DFT results

crystal & space group & method & result \\
\hline
hexagonal Ga$_{2}$Hf$_{6}$Ir & P$\bar{6}$2m, no. 189 & r2SCAN & B$_{0}$ 129 GPa \\
Sc29S35 & R-3 & r2SCAN+rVV10 & E$_{f}$ -2.16 eV/atom \\